We ran PBE on a neutral S-on-Mo antisite in ZrMoS4 (P-6m2) (24-atom cell) (remark: doubtful: the average over energy may be far from the value at the Fermi level itself, and can even change the other way) and found that its N(E) within ~0.4 eV of E<sub>F</sub> is 0.357 states/eV per atom.
We ran PBE on neutral V<sub>Si</sub> (site 1 of 7) in ordered W<sub>0.5</sub>Mo<sub>0.5</sub>Ge<sub>0.25</sub>Si<sub>1.75</sub> (Pm) (24-atom cell) and found that its N(E) within ~0.4 eV of E<sub>F</sub> is 0.371 states/eV per atom.
When Mn (Fm-3m) is calculated with LDA (remark: doubtful), the N(E) within ~0.4 eV of E<sub>F</sub> is 1.512 states/eV per atom.
When Ti substituting for Mo in MoRu2Co (P4/mmm) (25% Ti) is calculated with r²SCAN, the N(E) within ~0.4 eV of E<sub>F</sub> is 0.911 states/eV per atom.
When neutral V<sub>Co</sub> (site 4 of 4) in Th<sub>2</sub>Co<sub>17</sub> (R-3m) (38-atom cell) is calculated with r²SCAN (remark: doubtful: the cells may differ in a second way, such as a distortion that only some of them made, so their differences needn't come from the stated change), the N(E) within ~0.4 eV of E<sub>F</sub> is 0.953 states/eV per atom and the total spin moment per cell is 52.06 μB.
We ran RPBE on Ni<sub>Ir</sub> in Mo<sub>3</sub>Ir (Pm-3n) (1 in 8) and found that its N(E) within ~0.4 eV of E<sub>F</sub> is 1.067 states/eV per atom.
We ran LDA on Cu<sub>Hg</sub> (next to 1 S and 3 Te) in ordered HgS<sub>0.5</sub>Te<sub>0.5</sub> (R3m) (1 in 14) and found that its N(E) within ~0.4 eV of E<sub>F</sub> is 0.159 states/eV per atom.
We ran LAK on B<sub>P</sub> (site 4 of 5) in TaWMo<sub>3</sub>P<sub>5</sub> (P3m1) (1 in 20) and found that its N(E) within ~0.4 eV of E<sub>F</sub> is 0.340 states/eV per atom.
We ran r2SCAN+rVV10 on a neutral W vacancy in NbWSe4 (P-6m2) (24-atom cell) and found that its N(E) within ~0.4 eV of E<sub>F</sub> is 0.672 states/eV per atom.
When inverse perovskite La<sub>3</sub>InN is calculated with AM05, the N(E) within ~0.4 eV of E<sub>F</sub> is 0.583 states/eV per atom.
When neutral Ti<sub>Hf</sub> (next to 4 C and 2 N) in Hf<sub>2</sub>Ti<sub>4</sub>C<sub>3</sub>N<sub>3</sub> (P1) (24-atom cell) is calculated with PBEsol, the N(E) within ~0.4 eV of E<sub>F</sub> is 0.306 states/eV per atom.
We ran BLYP on neutral V<sub>Ta</sub> in TaMoN<sub>2</sub> (P-3m1) (36-atom cell) and found that its N(E) within ~0.4 eV of E<sub>F</sub> is 0.324 states/eV per atom.
We ran rVV10 on ordered WTaS<sub>1.5</sub>Se<sub>2.5</sub> (P3m1) and found that its N(E) within ~0.4 eV of E<sub>F</sub> is 0.373 states/eV per atom.
We ran PBE on Co3Ni2Cu (P-3m1) and found that its N(E) within ~0.4 eV of E<sub>F</sub> is 1.078 states/eV per atom, its spin polarization P close to the Fermi level is -65.93 % and its maximum atom-resolved spin moment is 1.788 μB.
When Mo substituting for Zr in ZrTi2N3 (I4/mmm) (1 in 5) is calculated with SCAN, the N(E) within ~0.4 eV of E<sub>F</sub> is 0.396 states/eV per atom.
We ran LDA on NiPtSi (P-62m) and found that its N(E) within ~0.4 eV of E<sub>F</sub> is 0.266 states/eV per atom.
When Al<sub>Si</sub> (site 2 of 3) in TaSiC<sub>2</sub> (P3m1) (1 in 12) is calculated with PBE (remark: doubtful), the N(E) within ~0.4 eV of E<sub>F</sub> is 0.229 states/eV per atom.
We ran PBEsol on Li2MnTa3O8 (R3m) and found that its N(E) within ~0.4 eV of E<sub>F</sub> is 0.289 states/eV per atom, its spin polarization P close to the Fermi level is 5.45 % and its maximum atom-resolved spin moment is 4.124 μB.
When ordered La<sub>3</sub>In<sub>4</sub>I<sub>0.5</sub>Cl<sub>0.5</sub> (I4/m) is calculated with LDA, the N(E) within ~0.4 eV of E<sub>F</sub> is 0.442 states/eV per atom.
When N<sub>S</sub> (next to 2 Sc and 2 Zr) in Sc<sub>2</sub>ZrAs<sub>2</sub>S<sub>2</sub> (Pmmm) (1 in 8) is calculated with PBEsol, the N(E) within ~0.4 eV of E<sub>F</sub> is 0.363 states/eV per atom.
We ran r²SCAN on N<sub>O</sub> (next to 2 Ta) in Pb<sub>2</sub>ZrTaO<sub>6</sub> (P4/mmm) (16.7% N) and found that its N(E) within ~0.4 eV of E<sub>F</sub> is 0.000 states/eV per atom.
We ran LAK on WSiC<sub>2</sub> (P6<sub>3</sub>mc) and found that its N(E) within ~0.4 eV of E<sub>F</sub> is 0.351 states/eV per atom.
When neutral V<sub>O</sub> in BiRuO<sub>3</sub> (R3c) (30-atom cell) is calculated with PBEsol, the N(E) within ~0.4 eV of E<sub>F</sub> is 0.569 states/eV per atom.
When Sn<sub>Sb</sub> in MgZrSb<sub>2</sub> (R-3m) (1 in 14) is calculated with PBEsol, the N(E) within ~0.4 eV of E<sub>F</sub> is 0.489 states/eV per atom.